r2SCAN ΔSCF on r2SCAN+rVV10 geometries gives a Cl atom (bonded to Si, and to Al of the surface; one of 2 alike) of intact adsorbed Si2Cl6 on clean (0001) face of Al<sub>2</sub>O<sub>3</sub> in the alpha phase (coverage 0.73 per nm²) (remark: its lab check passed, but had no case like this; at best metastable, as a reacted form is lower) a Cl 2p3/2 core-electron binding energy (CEBE) from the adsorbate-free substrate's vacuum level on a scale anchored to one measured line of 206.62 eV.
PBEsol ΔSCF on r2SCAN+rVV10 geometries predicts that a Cl atom (bonded to V; accepting an H bond from O; one of 3 alike) of intact adsorbed VOCl3 on α-cristobalite SiO<sub>2</sub>(101) surface with 4.9 single silanol groups per nm² (coverage 0.61 per nm²) (remark: its lab check passed, but had no case like this) has a Cl 2p3/2 core-electron binding energy (CEBE) from the adsorbate-free substrate's vacuum level on a scale anchored to one measured line of 204.94 eV.
PBEsol ΔSCF on r2SCAN+rVV10 geometries gives a Cl atom (in Cl3W; bonded to W, and to 2 Ru of the surface) of the adsorbed product of the step WCl4* → WCl3* + Cl* (earlier: WCl5 dissociates at its bond to Cl) on Ru(0001) (clean surface) (coverage 0.99 per nm²) (remark: its lab check passed, but had no case like this; the product may have lower forms) a Cl 2p3/2 core-level binding energy relative to E<sub>F</sub> (calibrated against one experimental peak) of 199.12 eV.
r2SCAN ΔSCF on r2SCAN+rVV10 geometries predicts that a Cl atom (bonded to Hf, and to Hf of the surface) of intact adsorbed HfCl4 on fluorinated monoclinic HfO<sub>2</sub>(-111) with a surface F density of 18.3 × 10¹⁴ cm⁻² (coverage 0.76 per nm²) (remark: its lab check passed, but had no case like this; the surface is metastable, as it has a lower form; partly dissociated, with a bond stretched by over 18%; a bond of the surface opens) has a Cl 2p3/2 core-electron binding energy (CEBE) from the adsorbate-free substrate's vacuum level on a scale anchored to one measured line of 205.45 eV.
RPBE ΔSCF on r2SCAN+rVV10 geometries predicts that a Cl atom (bonded to Si; one of 5 alike) of intact adsorbed Si2Cl6 on Ir(111), with a quarter layer of O in fcc hollows (2×2) (coverage 0.98 per nm²) (remark: its lab check passed, but had no case like this; at best metastable, as a reacted form is lower; a charge-transfer final state, so the main line may lie higher) has a Cl 2p3/2 core-level binding energy relative to E<sub>F</sub> (calibrated against one experimental peak) of 199.85 eV.
r2SCAN ΔSCF on r2SCAN+rVV10 geometries gives a Cl atom (bonded to Zr, and to Si of the surface; one of 3 alike) of intact adsorbed ZrCl4 on clean (0001) surface of β-Si<sub>3</sub>N<sub>4</sub> (coverage 0.67 per nm²) (remark: its lab check passed, but had no case like this; the surface is metastable, as it has a lower form) a Cl 2p3/2 core-electron binding energy (CEBE) from the adsorbate-free substrate's vacuum level on a scale anchored to one measured line of 205.36 eV.
r2SCAN ΔSCF on r2SCAN+rVV10 geometries gives a Cl atom (in Cl2HMoO2; bonded to Mo; one of 2 alike) of reacted MoO2Cl2 (turned into Cl2HMoO2 (with H from the slab, on Si)) on (110) face of silicon whose topmost atoms each carry a single hydrogen atom (coverage 0.80 per nm²) (remark: its lab check passed, but had no case like this; other products may be lower; less sure, as electrons probably drifted into a level that the hole pulls down; a charge-transfer final state, so the main line may lie higher) a Cl 2p3/2 core-electron binding energy (CEBE) from the adsorbate-free substrate's vacuum level on a scale anchored to one measured line of 203.22 eV.
RPBE ΔSCF on r2SCAN+rVV10 geometries gives a Cl atom (bonded to 3 Mo of the surface) of reacted MoO2Cl2 (split into ClMo (on Mo), 2 × O (on Mo) and Cl (on Mo)) on Mo(110) (clean surface) (coverage 0.89 per nm²) (remark: its lab check passed, but had no case like this; other products may be lower) a Cl 2p3/2 core-level binding energy relative to E<sub>F</sub> (calibrated against one experimental peak) of 199.36 eV.